First-principles data

[r²SCAN+rVV10] Pb₃Br₂Cl₄ [P2₁2₁2₁]: average volume per atom = 26.7 Å³/atom
[the Bethe-Salpeter equation (on r²SCAN's bands, from HSE06's gap)] CsSeCN [P4/nmm], gap: HSE06: energy of the lowest optically active exciton (with E_g from HSE06) = 3.91 eV